Relaxed structures from a DFT study of interstitial P in Zn4SeS3 (P-43m)

They can include metastable forms and reference structures, such as a clean host or a free molecule. Learned potentials proposed many of the starting structures, and made any amorphous part.

A periodic cell (PS36Se12Zn48, atomic moments summing to 0.5 μB), relaxed in r2SCAN:
97
Lattice="5.4591 10.9182 5.4591 5.4591 5.4591 -10.9182 -5.4591 10.9182 -5.4591" pbc="T T T"
Zn 1.372 17.765 -14.97
S 2.711 16.359 -13.654
Zn 1.395 14.958 -12.328
Zn 4.035 17.758 -12.333
Zn 4.037 23.244 -12.315
S 2.724 13.54 -11.021
S 2.751 19.202 -11.027
S -2.724 13.647 -10.907
Se 0.021 16.368 -10.888
Se 5.451 21.855 -10.922
Zn 4.225 14.755 -9.713
Zn 1.203 18.116 -9.736
Zn 4.037 9.5 -9.526
Zn 1.398 12.299 -9.525
Zn -1.384 14.959 -9.479
Zn 4.059 20.452 -9.522
Zn 6.843 23.233 -9.506
S 5.433 8.177 -8.186
S 2.723 10.908 -8.189
S -0.112 13.503 -8.18
S 5.554 13.524 -8.205
S 8.18 16.361 -8.188
S 5.549 19.197 -8.21
S 2.72 21.826 -8.18
S 5.432 24.561 -8.186
S -2.792 10.923 -8.124
P 2.822 15.484 -8.104
S 2.398 17.449 -7.901
Zn 4.052 6.824 -6.853
Zn 1.387 9.502 -6.871
Zn 6.842 9.564 -6.937
Zn 4.071 12.284 -6.858
Zn 6.837 14.963 -6.883
Zn 9.502 17.76 -6.858
Zn 6.92 20.484 -6.851
Zn -1.478 12.263 -6.783
Zn 1.366 20.469 -6.826
Zn 4.046 23.22 -6.845
Zn 1.28 14.613 -6.679
Zn 4.218 18.125 -6.668
S 2.72 8.182 -5.474
Se 5.47 10.906 -5.465
S 8.164 13.647 -5.458
Se 0.037 16.337 -5.496
Se 5.405 16.379 -5.495
S 8.172 19.088 -5.457
Se 5.456 21.826 -5.454
Se -0.017 10.875 -5.441
S -2.753 13.653 -5.424
Se 10.895 16.362 -5.45
S 2.745 13.462 -5.3
S 2.709 19.262 -5.302
Zn 1.414 6.848 -4.061
Zn -1.422 9.486 -4.059
Zn 3.961 9.602 -4.094
Zn 6.853 12.308 -4.053
Zn -1.366 14.98 -4.073
Zn 4.031 14.959 -4.059
Zn 9.492 14.966 -4.062
Zn 6.828 17.748 -4.066
Zn 1.401 17.758 -4.069
Zn 1.34 12.22 -3.958
Zn 4.068 20.523 -3.95
S -2.689 16.366 -2.753
S 2.727 5.44 -2.729
S 0.014 8.177 -2.742
S 5.319 8.34 -2.736
S 2.704 10.905 -2.659
S -0.017 13.637 -2.714
S 5.461 13.648 -2.728
S 2.72 16.365 -2.729
S 8.171 16.37 -2.729
S -0.021 19.088 -2.738
S 5.448 19.092 -2.72
Zn -1.364 6.806 -1.461
Zn 1.389 4.033 -1.409
Zn 4.089 6.835 -1.442
Zn 1.405 9.471 -1.378
Zn 4.056 12.335 -1.396
Zn 1.38 14.977 -1.399
Zn 6.855 14.964 -1.391
Zn 4.044 17.757 -1.395
Zn 1.359 20.398 -1.381
Se -0.005 5.421 -0.011
S 2.753 8.149 -0.01
Se 0.011 10.922 -0.016
Se 5.44 10.953 0.029
S 2.713 13.647 -0.007
Se 5.462 16.371 -0.001
S 2.712 19.085 0.003
Zn 1.457 6.781 1.357
Zn 4.049 9.507 1.389
Zn 1.411 12.309 1.41
Zn 6.865 12.329 1.42
Zn 4.063 14.956 1.377
S 5.439 13.637 2.734
S 2.751 16.369 2.688

A periodic cell (PS36Se12Zn48, charge +2, atomic moments summing to 0.6 μB), relaxed in r2SCAN:
97
Lattice="5.4591 10.9182 5.4591 5.4591 5.4591 -10.9182 -5.4591 10.9182 -5.4591" pbc="T T T"
Zn 1.394 17.768 -14.963
Zn 4.017 12.339 -12.321
Zn 1.392 14.986 -12.341
Zn 4.071 17.777 -12.299
Zn 4.03 23.252 -12.259
Se 0.029 16.427 -10.96
Se 5.408 10.99 -10.897
S -2.698 13.637 -10.921
S 2.704 13.67 -10.927
S 2.735 19.117 -10.941
Zn 1.447 12.262 -9.552
Zn -1.412 15.07 -9.612
Zn 4.071 9.498 -9.55
Zn 6.854 12.362 -9.521
Zn 4.064 14.983 -9.546
Zn 1.412 17.813 -9.532
Zn 4.064 20.429 -9.532
Zn 6.842 23.164 -9.483
S 0.105 13.8 -8.283
S 2.75 5.433 -8.181
S 5.457 8.193 -8.202
S 2.758 10.913 -8.203
S 5.444 13.669 -8.2
S 2.776 16.429 -8.233
S 5.484 19.122 -8.207
S 2.744 21.829 -8.198
S 5.473 24.556 -8.199
S 8.14 11.006 -8.119
Zn 1.495 9.402 -7.003
Zn 4.058 6.866 -6.889
Zn 6.842 9.514 -6.857
Zn 4.094 12.315 -6.87
Zn 6.855 14.972 -6.88
Zn 1.509 15.086 -6.868
Zn 4.11 17.786 -6.894
Zn 1.413 20.435 -6.889
Zn 6.889 20.42 -6.876
Zn 4.069 23.221 -6.889
Zn -1.32 13.372 -6.68
P -2.14 11.164 -6.355
Se 0.009 10.79 -5.583
S 2.734 8.188 -5.475
Se 5.462 10.925 -5.454
S 2.73 13.648 -5.494
Se 0.02 16.403 -5.476
Se 5.457 16.359 -5.484
S 2.736 19.075 -5.504
S 8.2 19.084 -5.469
Se 5.481 21.832 -5.482
S 8.183 13.678 -5.441
S -2.878 14.031 -5.242
Zn 4.234 20.242 -4.209
Zn 1.398 6.859 -4.096
Zn 4.061 9.524 -4.081
Zn 6.878 12.315 -4.057
Zn 4.081 14.961 -4.073
Zn 9.528 14.973 -4.055
Zn 6.907 17.694 -4.102
Zn 1.439 17.766 -4.067
Zn -1.429 9.416 -3.987
Zn 1.431 12.427 -4.024
Zn -1.338 15.184 -3.891
S 2.747 5.495 -2.752
S -2.7 10.927 -2.751
S 2.689 10.924 -2.778
S -0.052 19.035 -2.773
S 5.501 19.001 -2.753
S 2.758 21.558 -2.839
S 0.031 2.733 -2.705
S -2.701 5.434 -2.728
S 0.017 8.164 -2.724
S 5.457 8.209 -2.747
S 5.462 13.63 -2.736
S -0.008 13.671 -2.725
S 2.739 16.352 -2.748
Zn 1.304 4.23 -1.447
Zn 4.072 6.898 -1.407
Zn 1.393 9.527 -1.407
Zn 4.058 12.302 -1.423
Zn 1.432 14.975 -1.38
Zn 6.86 14.957 -1.418
Zn 4.068 17.708 -1.405
Zn 1.237 20.202 -1.317
S 2.728 8.202 -0.019
Se 0.016 10.922 -0.008
Se 5.471 10.897 -0.001
S 2.75 13.626 -0.007
Se 5.478 16.347 0
Se 0 16.366 -0.012
S 2.733 19.015 0.018
Se 0.008 21.835 -0.022
Zn 6.795 12.399 1.326
Zn 4.039 9.516 1.391
Zn 1.411 12.316 1.399
Zn 4.066 14.957 1.386
S 2.734 10.912 2.72
Zn 4.046 12.306 4.038

A periodic cell (PS18Se6Zn24, charge -1), relaxed in r2SCAN with forces of up to 0.13 eV/Å left:
49
Lattice="-5.4591 -5.4591 5.4591 -5.4591 5.4591 5.4591 -5.4591 0 -10.9182" pbc="T T T"
Zn -6.822 -1.305 -9.484
S -8.155 0.052 -8.15
Zn -9.466 -1.391 -6.87
Zn -6.811 1.442 -6.845
Se -10.886 -5.407 -5.471
S -8.138 -2.702 -5.466
Se -10.853 0.014 -5.462
S -8.159 2.756 -5.474
Se -5.439 0.049 -5.444
Zn -9.478 -4.018 -4.079
Zn -12.244 -1.394 -4.061
Zn -6.928 -1.27 -4.067
Zn -9.516 1.466 -4.063
S -10.872 -2.717 -2.727
S -5.584 -2.535 -2.703
S -13.533 0.005 -2.727
S -8.272 0.039 -2.709
S -2.751 0.059 -2.694
S -10.899 2.787 -2.721
S -5.585 2.655 -2.65
Zn -14.908 -1.322 -1.394
Zn -4.063 -1.336 -1.367
Zn -12.234 1.405 -1.371
Zn -9.495 4.14 -1.418
Zn -9.472 -1.425 -1.339
Zn -6.972 1.38 -1.346
S -8.132 -2.966 -0.232
Se -10.845 0.039 0.042
Se -5.443 0.077 0.042
S -8.229 2.809 -0.002
Zn -6.481 -1.778 1.101
Zn -9.501 -3.953 1.431
Zn -12.24 -1.428 1.382
Zn -4.016 1.449 1.453
Zn -9.583 1.637 1.471
Zn -6.923 4.07 1.478
S -8.341 -1.233 2.131
S -13.626 -0.037 2.621
S -5.253 -2.847 2.733
S -5.375 2.828 2.746
P -8.542 0.566 3.178
Zn -12.205 1.258 3.907
Zn -6.839 -3.994 4.028
Zn -6.731 1.51 4.095
Zn -9.578 -1.433 4.176
S -8.143 -2.723 5.507
S -8.145 2.857 5.521
Se -10.988 -0.026 5.573
Zn -9.372 1.329 6.782

A periodic cell (PS36Se12Zn48, charge -1), relaxed in r2SCAN:
97
Lattice="5.4591 10.9182 5.4591 5.4591 5.4591 -10.9182 -5.4591 10.9182 -5.4591" pbc="T T T"
Zn 1.388 17.737 -14.985
S 2.664 16.329 -13.629
Zn 1.353 14.938 -12.295
Zn 3.963 17.714 -12.294
Zn 4.016 23.234 -12.324
S 2.704 13.615 -10.917
Se -0.047 16.343 -10.9
Se 5.428 16.347 -10.926
S 2.674 19.053 -10.876
Se 5.236 21.868 -10.742
Zn 4.068 9.423 -9.594
Zn 1.376 12.275 -9.516
Zn -1.415 14.92 -9.49
Zn 4.037 14.95 -9.525
Zn 1.339 17.736 -9.492
Zn 6.801 17.789 -9.536
Zn 6.812 23.241 -9.522
Zn 3.955 20.363 -9.414
S 2.723 10.792 -8.303
S 5.499 13.62 -8.255
S 0.01 8.195 -8.164
S 5.453 8.152 -8.199
S -0.007 13.612 -8.176
S 2.708 16.347 -8.187
S 8.139 16.415 -8.216
S 5.417 19.07 -8.155
S 8.157 21.831 -8.197
S 5.404 24.552 -8.164
S 2.683 21.774 -8.103
Zn 4.17 12.107 -7.087
Zn 4.041 6.846 -6.851
Zn 6.88 9.465 -6.874
Zn -1.403 12.27 -6.851
Zn 6.879 14.969 -6.913
Zn 6.826 20.432 -6.87
Zn 1.392 9.54 -6.84
Zn 1.453 14.92 -6.812
Zn 3.994 17.746 -6.829
Zn 1.313 20.415 -6.806
Zn 4.02 23.211 -6.838
S 2.818 13.356 -5.78
S 2.712 8.174 -5.455
Se 5.484 10.852 -5.482
S -2.749 13.617 -5.467
S 8.153 13.652 -5.459
Se 0.008 16.357 -5.456
Se 5.52 16.394 -5.518
Se 10.876 16.37 -5.452
S 8.153 19.069 -5.5
Se 5.424 21.805 -5.451
S -2.756 8.228 -5.398
Se 0.018 10.946 -5.416
S 2.672 19.093 -5.45
Zn 4.449 14.574 -4.457
Zn 1.389 6.82 -4.063
Zn 4.029 9.515 -4.064
Zn 6.947 12.199 -4.084
Zn -1.404 14.952 -4.067
Zn 9.488 14.958 -4.058
Zn -1.407 9.546 -4.047
Zn 1.442 12.474 -4.034
Zn 6.854 17.781 -4.027
Zn 1.25 17.897 -3.985
Zn 4.025 20.392 -4.042
S 2.559 15.049 -3.476
S 2.708 10.94 -2.752
S 5.614 13.52 -2.75
S 2.717 5.427 -2.729
S -0.013 8.172 -2.744
S 5.414 8.174 -2.723
S -0.152 13.598 -2.655
S 8.177 16.372 -2.722
S -0.183 19.236 -2.702
S 2.698 21.806 -2.717
P 2.289 16.755 -2.316
Zn 3.999 12.398 -1.456
Zn 1.391 4.026 -1.412
Zn -1.42 6.847 -1.421
Zn 4.06 6.802 -1.393
Zn 1.384 9.52 -1.431
Zn 6.858 14.95 -1.409
Zn 4.066 17.777 -1.37
Zn 1.357 20.411 -1.377
Zn 1.169 15.017 -1.235
Se -0.015 5.432 -0.03
S 2.715 8.182 -0.047
Se 5.383 10.959 -0.019
S 8.165 13.619 0.026
S 2.661 13.666 0.012
Se 5.466 16.343 0.001
Zn 1.416 6.835 1.339
Zn 3.96 9.582 1.359
Zn 6.824 12.28 1.408
Zn 4.028 14.967 1.388
S 2.709 5.444 2.708
S 5.433 13.634 2.724
Zn 4.038 12.298 4.038

A periodic cell (PS18Se6Zn24, charge -1), relaxed in r2SCAN with forces of up to 0.14 eV/Å left:
49
Lattice="-5.4591 -5.4591 5.4591 -5.4591 5.4591 5.4591 -5.4591 0 -10.9182" pbc="T T T"
Zn -6.78 1.37 -7.031
Zn -9.529 4.071 -6.821
S -8.147 2.601 -5.654
S -8.151 -2.474 -5.638
Se -5.36 0.09 -5.513
Se -10.837 -5.369 -5.408
Zn -9.466 -3.712 -4.122
Zn -6.796 -1.295 -4.114
Zn -9.503 1.458 -4.093
Zn -12.219 4.053 -4.059
S -8.632 4.361 -2.973
S -10.956 -2.578 -2.78
S -8.139 0.072 -2.777
S -5.368 -2.527 -2.707
S -2.627 0.078 -2.708
S -11.077 2.531 -2.705
Zn -9.455 -1.337 -1.463
Zn -3.977 -1.267 -1.383
Zn -6.863 1.452 -1.397
Zn -6.822 -3.862 -1.275
Zn -12.446 1.314 -1.301
Zn -9.715 3.732 -1.145
Se -10.865 -0.04 -0.039
Se -5.441 0.068 0.015
S -8.173 -2.572 0.084
S -8.174 2.628 0.152
Zn -12.206 -1.612 1.269
Zn -9.411 -4.029 1.406
Zn -4.05 1.505 1.363
Zn -6.851 4.095 1.408
Zn -6.848 -1.281 1.458
Zn -9.626 1.377 1.51
P -13.158 0.764 2.323
S -2.693 0.056 2.576
S -10.836 -2.763 2.745
S -5.441 -2.646 2.722
S -5.462 2.77 2.734
S -8.207 0.046 2.792
Zn -4.048 -1.227 3.938
Zn -6.767 -4.002 4.103
Zn -9.534 -1.357 4.073
Zn -6.873 1.467 4.062
S -8.165 -2.661 5.438
Se -5.466 0.065 5.42
Se -10.919 0.052 5.474
S -8.17 2.795 5.459
Zn -6.898 -1.283 6.836
Zn -9.52 1.471 6.856
S -8.275 0.016 8.187

A periodic cell (PS36Se12Zn48, charge +1), relaxed in r2SCAN:
97
Lattice="5.4591 10.9182 5.4591 5.4591 5.4591 -10.9182 -5.4591 10.9182 -5.4591" pbc="T T T"
Zn 1.322 17.766 -15.046
Zn 4.044 12.343 -12.295
Zn 1.38 14.95 -12.318
Zn 4.051 23.176 -12.317
S 3.074 19.526 -12.008
S 2.781 8.159 -10.886
Se 0.028 10.965 -10.862
S -2.727 13.639 -10.898
S 2.741 13.691 -10.896
Se -0.001 16.364 -10.916
Se 5.44 21.767 -10.887
Se 4.885 16.973 -10.673
P 3.233 18.601 -10.186
Zn 4.028 9.545 -9.55
Zn 1.402 12.37 -9.47
Zn -1.415 14.971 -9.52
Zn 3.944 15.026 -9.414
Zn 6.867 17.891 -9.425
Zn 1.346 17.567 -9.334
Zn 4.288 20.429 -9.187
S 5.356 8.147 -8.263
S 5.48 13.719 -8.259
S 2.749 10.945 -8.19
S -0.025 13.661 -8.151
S 0.027 19.11 -8.187
S 5.462 24.545 -8.202
S 2.77 21.837 -8.143
S 2.705 16.292 -7.935
S 5.654 19.115 -7.884
Zn 6.621 9.687 -7.15
Zn 1.417 9.505 -6.899
Zn -1.432 12.31 -6.86
Zn 4.126 12.353 -6.924
Zn 6.888 14.969 -6.857
Zn 4.031 6.84 -6.844
Zn 1.449 20.417 -6.84
Zn 4.085 23.249 -6.823
Zn 1.332 14.893 -6.725
Zn 4.117 17.753 -6.721
Zn 7.003 20.539 -6.706
S 2.72 8.183 -5.457
Se 0.012 10.897 -5.509
Se 5.476 10.935 -5.475
S -2.757 13.648 -5.462
S 2.829 13.627 -5.492
S 8.205 13.621 -5.472
Se -0.022 16.433 -5.459
Se 5.519 16.323 -5.397
S 2.752 19.11 -5.418
Zn -1.421 9.459 -4.201
Zn 1.527 12.255 -4.213
Zn 1.385 6.832 -4.084
Zn 4.111 9.48 -4.112
Zn 6.921 12.29 -4.059
Zn -1.437 15.03 -4.114
Zn 9.516 14.954 -4.068
Zn 4.092 14.944 -4.023
Zn 1.414 17.776 -4.042
Zn 6.907 17.753 -4.04
Zn 4.09 20.45 -4.042
S 0.198 13.683 -2.99
S -2.803 10.795 -2.894
S -0.039 8.212 -2.755
S 2.79 10.942 -2.759
S -2.707 5.493 -2.727
S 2.718 5.471 -2.736
S 5.483 13.59 -2.72
S 8.203 16.336 -2.705
S 2.739 16.352 -2.741
S -0.015 19.077 -2.728
S 5.486 19.089 -2.75
S 2.724 21.825 -2.726
Zn -1.305 12.255 -2.07
Zn 1.608 9.341 -1.694
Zn 1.383 4.053 -1.421
Zn 4.058 6.869 -1.434
Zn 4.096 12.318 -1.35
Zn 6.864 14.935 -1.394
Zn 1.388 14.963 -1.415
Zn 4.084 17.746 -1.446
Zn 1.39 20.414 -1.425
S 2.725 8.274 -0.056
S 2.715 19.042 -0.07
Se -0.012 5.469 -0.031
Se 5.489 10.9 0.004
S 2.718 13.643 -0.001
Se 5.459 16.357 -0.015
Zn 1.357 6.952 1.279
Zn 4.101 9.534 1.41
Zn 6.866 12.311 1.409
Zn 4.053 14.985 1.402
Zn 1.387 17.749 1.366
S 2.68 5.598 2.579
S 2.707 10.908 2.686
S 5.45 13.643 2.715
Zn 4.043 12.31 4.024
Se 5.419 10.881 5.407

A periodic cell (PS18Se6Zn24, charge +1), relaxed in r2SCAN with forces of up to 0.15 eV/Å left:
49
Lattice="-5.4591 -5.4591 5.4591 -5.4591 5.4591 5.4591 -5.4591 0 -10.9182" pbc="T T T"
P -7.391 -1.896 -8.419
S -8.151 0.079 -7.889
Zn -9.601 -1.46 -6.671
Zn -6.761 1.53 -6.623
Se -10.954 0.062 -5.381
S -8.219 2.807 -5.359
S -8.284 -2.776 -5.273
Se -5.461 0.034 -5.297
Zn -12.297 -1.408 -4.015
Zn -6.968 -1.359 -4.001
Zn -9.551 1.469 -4.004
Zn -9.561 -4.125 -3.871
S -5.555 -2.741 -2.796
S -2.662 0.013 -2.759
S -10.934 -2.724 -2.65
S -13.593 0.035 -2.733
S -8.236 0.078 -2.658
S -5.43 2.73 -2.656
S -10.885 2.769 -2.387
Zn -4.154 -1.357 -1.611
Zn -14.894 -1.407 -1.467
Zn -6.821 -4.072 -1.366
Zn -9.52 -1.377 -1.357
Zn -6.822 1.409 -1.34
Zn -12.407 1.328 -1.177
Zn -9.423 4.152 -1.14
S -8.179 -2.742 -0.024
Se -5.369 -0.02 -0.013
Se -10.924 -0.053 0.09
S -8.139 2.695 0.1
Zn -6.821 -1.429 1.311
Zn -9.533 1.385 1.441
Zn -3.947 1.38 1.35
Zn -6.77 4.046 1.409
Zn -9.467 -3.997 1.46
Zn -12.303 -1.399 1.526
S -8.178 -0.112 2.634
S -5.401 -2.66 2.685
S -5.351 2.671 2.702
S -13.654 -0.036 2.842
Zn -6.779 1.233 3.854
Zn -6.812 -3.983 3.957
Zn -9.472 -1.397 4.097
S -8.367 2.498 4.966
S -8.096 -2.735 5.455
Se -10.863 0.004 5.486
Zn -6.926 3.971 5.815
Zn -9.437 1.46 6.841
Se -10.804 0.099 10.777

A periodic cell (PS18Se6Zn24, charge +3), relaxed in r2SCAN with forces of up to 0.25 eV/Å left:
49
Lattice="-5.4591 -5.4591 5.4591 -5.4591 5.4591 5.4591 -5.4591 0 -10.9182" pbc="T T T"
Zn -6.975 -1.511 -9.337
Zn -9.443 3.924 -6.83
Zn -9.42 -3.991 -6.714
Zn -6.904 1.258 -6.713
S -7.937 -2.476 -5.898
Se -10.896 -0.011 -5.403
S -8.143 2.711 -5.407
Se -5.467 -0.028 -5.32
Se -10.797 -5.355 -5.217
Zn -12.209 -1.514 -4.102
Zn -6.879 -1.44 -3.969
Zn -9.428 1.338 -4.046
Zn -4.1 1.405 -3.931
P -9.44 -4.07 -3.707
S -10.782 2.755 -2.816
S -5.501 -2.764 -2.669
S -8.209 -0.064 -2.667
S -13.622 -0.014 -2.711
S -5.522 2.745 -2.651
S -10.891 -2.884 -2.576
S -2.743 -0.016 -2.635
Zn -12.043 1.382 -1.511
Zn -6.845 -3.992 -1.257
Zn -9.472 -1.388 -1.255
Zn -4.115 -1.4 -1.344
Zn -6.892 1.376 -1.343
Zn -9.625 3.939 -1.195
S -8.216 -2.748 0.126
Se -10.944 -0.012 0.067
Se -5.477 0.005 0.06
S -8.207 2.679 0.09
Zn -6.948 -1.303 1.4
Zn -4.151 1.496 1.4
Zn -12.326 -1.409 1.452
Zn -9.533 1.379 1.49
Zn -6.915 4.052 1.465
S -2.709 0.146 2.631
S -5.421 -2.775 2.764
S -8.198 0.002 2.816
S -5.497 2.77 2.822
S -13.789 -0.023 2.93
Zn -4.074 -1.146 3.921
Zn -7.008 -3.982 4.077
Zn -9.557 -1.383 4.081
Zn -6.857 1.383 4.124
S -8.219 -2.684 5.508
Se -10.977 -0.051 5.495
S -8.168 2.757 5.484
Zn -9.516 1.363 6.715

A periodic cell (PS18Se6Zn24, charge +3), relaxed in r2SCAN with forces of up to 0.15 eV/Å left:
49
Lattice="-5.4591 -5.4591 5.4591 -5.4591 5.4591 5.4591 -5.4591 0 -10.9182" pbc="T T T"
S -8.165 -0.013 -8.176
Zn -6.854 1.411 -6.895
Zn -9.448 -1.381 -6.809
Se -5.553 -0.096 -5.525
S -8.165 2.689 -5.462
S -8.181 -2.742 -5.433
Se -10.785 5.305 -5.341
Zn -9.539 1.407 -4.065
Zn -9.494 -4.028 -4.038
Zn -6.912 -1.409 -4.01
Zn -12.344 4.018 -4.01
Zn -12.148 -1.204 -3.936
S -10.931 -2.73 -2.752
S -5.455 -2.676 -2.716
S -13.644 0.009 -2.721
S -8.205 0.028 -2.74
S -10.928 2.695 -2.733
S -2.871 0.208 -2.546
S -5.299 2.628 -2.513
Zn -9.559 -1.353 -1.455
Zn -9.55 4.043 -1.464
Zn -6.896 -3.945 -1.428
Zn -14.913 -1.449 -1.433
Zn -12.306 1.42 -1.371
Zn -4.181 -1.399 -1.265
Zn -6.936 1.272 -1.284
S -8.235 -2.664 -0.047
Se -10.89 0.02 0.011
S -8.22 2.75 -0.036
Se -5.588 -0.087 0.133
Zn -9.573 -4.131 1.014
Zn -12.6 -1.117 1.137
Zn -6.621 3.773 1.162
Zn -9.558 1.492 1.384
Zn -4.134 1.24 1.47
Zn -6.987 -1.501 1.552
S -8.203 0.137 2.713
S -5.431 2.713 2.741
S -5.371 -2.698 2.762
S -13.642 0.028 2.786
P -8.683 -3.186 3.384
Zn -9.841 -0.801 3.903
Zn -6.372 -4.169 4.142
Zn -6.868 1.454 4.094
S -8.258 -2.911 5.42
Se -5.452 0.026 5.41
S -8.188 2.771 5.45
Se -11.051 0.175 5.607
Zn -9.424 1.466 6.892

A periodic cell (PS18Se6Zn24, charge +3), relaxed in r2SCAN with forces of up to 0.16 eV/Å left:
49
Lattice="-5.4591 -5.4591 5.4591 -5.4591 5.4591 5.4591 -5.4591 0 -10.9182" pbc="T T T"
Zn -7.005 1.455 -6.965
S -8.046 -2.651 -5.749
Se -5.554 -0.072 -5.572
S -8.242 2.702 -5.451
Zn -9.469 1.258 -4.16
Zn -9.73 -4.265 -3.901
Zn -6.664 -1.109 -3.556
S -10.958 -2.747 -2.757
S -5.482 2.65 -2.771
S -2.694 -0.057 -2.728
S -8.291 0.053 -2.612
S -10.978 2.898 -2.645
Zn -6.79 -4.012 -1.371
Zn -9.556 -1.508 -1.391
Zn -3.972 -1.41 -1.338
Zn -12.671 0.839 -1.347
Zn -6.825 1.411 -1.335
Zn -9.037 4.264 -1.344
P -11.396 3.077 -0.569
S -8.23 -2.798 -0.026
Se -10.922 -0.082 -0.019
Se -5.481 -0.068 -0.03
S -8.134 2.732 0.034
Zn -1.49 -1.306 1.318
Zn -4.123 1.417 1.29
Zn -12.293 -1.511 1.36
Zn -6.9 -1.428 1.368
Zn -9.53 1.386 1.363
Zn -6.785 4.063 1.422
Zn -9.382 -4.038 1.527
S -13.502 0.092 2.615
S -2.785 0.063 2.629
S -5.484 -2.755 2.666
S -8.228 -0.028 2.667
S -5.505 2.638 2.698
S -10.844 2.733 2.77
Zn -4.148 -1.317 3.861
Zn -6.856 -4.049 4.01
Zn -9.527 -1.419 3.987
Zn -6.906 1.341 4.019
Zn -4.151 3.927 4.005
S -8.226 -2.777 5.363
Se -5.485 -0.051 5.436
Se -10.922 -0.043 5.395
S -8.146 2.682 5.469
Zn -6.901 -1.499 6.74
Zn -9.576 1.403 6.776
S -8.353 -0.196 8.015
Se -10.901 -0.018 10.838

A periodic cell (PS36Se12Zn48, atomic moments summing to 0.5 μB), relaxed in r2SCAN:
97
Lattice="5.4591 10.9182 5.4591 5.4591 5.4591 -10.9182 -5.4591 10.9182 -5.4591" pbc="T T T"
Zn 1.375 17.759 -14.963
S 2.715 16.353 -13.645
Zn 1.41 14.947 -12.306
Zn 4.035 17.761 -12.332
Zn 4.037 23.237 -12.323
S 2.738 13.519 -11.02
S 2.747 19.198 -11.021
Se 0.025 16.364 -10.877
Zn 4.237 14.752 -9.707
Zn 1.196 18.119 -9.716
Zn 4.042 9.499 -9.521
Zn 1.394 12.286 -9.528
Zn -1.399 14.947 -9.488
Zn 4.064 20.448 -9.525
Zn 6.852 23.234 -9.507
S 5.438 8.174 -8.183
S 2.726 10.909 -8.186
S -0.145 13.471 -8.193
S 5.556 13.529 -8.206
P 2.722 15.482 -8.205
S 5.573 19.21 -8.212
S 2.721 21.821 -8.184
S 5.444 24.56 -8.181
S 2.442 17.457 -7.897
Zn 1.389 9.502 -6.868
Zn 6.84 9.563 -6.93
Zn 4.07 12.295 -6.861
Zn 6.844 14.963 -6.886
Zn 9.514 17.754 -6.858
Zn 4.049 23.218 -6.854
Zn 4.06 6.82 -6.847
Zn -1.499 12.236 -6.785
Zn 1.376 20.462 -6.824
Zn 6.942 20.498 -6.847
Zn 1.242 14.612 -6.722
Zn 4.261 18.129 -6.665
Se 0.013 5.454 -5.461
S 2.725 8.181 -5.473
Se 5.466 10.911 -5.466
S 8.169 13.645 -5.461
Se 0.031 16.332 -5.5
Se 5.42 16.374 -5.492
S 8.183 19.087 -5.457
Se 5.457 21.821 -5.461
S 2.728 24.559 -5.461
Se -0.016 10.875 -5.44
S -2.754 13.642 -5.424
Se 10.902 16.357 -5.447
S 2.733 13.492 -5.333
S 2.722 19.253 -5.309
Zn 1.419 6.852 -4.057
Zn -1.414 9.482 -4.052
Zn 3.962 9.605 -4.093
Zn 6.857 12.306 -4.056
Zn -1.374 14.973 -4.075
Zn 4.029 14.962 -4.068
Zn 9.497 14.959 -4.061
Zn 6.845 17.743 -4.065
Zn 1.406 17.753 -4.08
Zn 1.346 12.24 -3.977
Zn 4.073 20.518 -3.953
S -2.693 16.362 -2.753
S 2.728 5.438 -2.728
S 0.028 8.184 -2.733
S 5.314 8.343 -2.729
S 2.704 10.921 -2.673
S -0.017 13.638 -2.717
S 5.46 13.649 -2.742
S 2.725 16.366 -2.732
S 8.181 16.365 -2.727
S -0.019 19.078 -2.744
S 5.458 19.09 -2.724
S 2.655 21.825 -2.675
Zn -1.346 6.797 -1.467
Zn 1.395 4.029 -1.405
Zn 4.086 6.836 -1.437
Zn 1.42 9.491 -1.373
Zn 4.062 12.337 -1.407
Zn 1.381 14.978 -1.403
Zn 6.852 14.963 -1.404
Zn 4.055 17.755 -1.397
Zn 1.357 20.387 -1.382
Se 0.003 5.417 -0.006
S 2.755 8.154 -0.009
Se 0.013 10.926 -0.012
Se 5.442 10.951 0.019
S 2.72 13.648 -0.016
Se -0.005 16.396 -0.005
S 2.721 19.085 0.002
Zn 1.46 6.784 1.357
Zn 4.059 9.505 1.386
Zn 1.419 12.311 1.407
Zn 6.863 12.325 1.414
Zn 4.073 14.95 1.369
S 2.729 10.901 2.727
S 5.446 13.636 2.733
S 2.768 16.37 2.679

A periodic cell (PS18Se6Zn24, atomic moments summing to 0.6 μB), relaxed in r2SCAN with forces of up to 0.17 eV/Å left:
49
Lattice="-5.4591 -5.4591 5.4591 -5.4591 5.4591 5.4591 -5.4591 0 -10.9182" pbc="T T T"
S -8.146 -0.032 -8.173
Zn -9.511 -1.406 -6.856
Zn -6.781 1.36 -6.863
Zn -9.481 4.012 -6.885
S -8.21 -2.721 -5.461
Se -5.387 -0.061 -5.472
Se -10.901 -0.026 -5.454
S -8.123 2.699 -5.529
Se -10.855 5.381 -5.445
Zn -9.496 1.443 -4.152
Zn -9.452 -4.129 -4.079
Zn -6.816 -1.447 -4.101
Zn -12.299 4.041 -4.049
Zn -4.008 1.083 -3.823
S -8.123 0.071 -2.882
S -10.883 -2.775 -2.788
S -10.889 2.709 -2.761
S -5.406 2.626 -2.743
S -2.664 -0.276 -2.536
Zn -9.726 -1.085 -1.749
Zn -12.428 1.487 -1.499
Zn -6.826 1.345 -1.398
Zn -9.462 3.993 -1.416
Zn -4.088 -1.577 -1.28
Se -11.082 0.154 -0.073
Se -5.437 -0.056 0.023
S -8.156 2.651 -0.008
S -8.77 -1.69 0.209
P -7.799 -3.464 0.3
Zn -12.216 -1.484 1.321
Zn -9.502 1.333 1.374
Zn -4.02 1.34 1.403
Zn -6.826 3.943 1.423
Zn -6.77 -1.338 1.561
S -13.596 -0.13 2.655
S -5.406 2.65 2.746
S -10.893 2.674 2.703
S -5.424 -2.799 2.781
S -8.162 0.053 2.841
Zn -12.184 1.201 3.914
Zn -9.431 -1.523 4.023
Zn -6.813 -4.176 4.085
Zn -6.833 1.422 4.131
S -8.133 -2.828 5.449
Se -10.833 -0.201 5.45
S -8.18 2.649 5.568
Zn -6.85 -1.452 6.82
Zn -9.555 1.289 6.858
S -8.18 -0.06 8.159
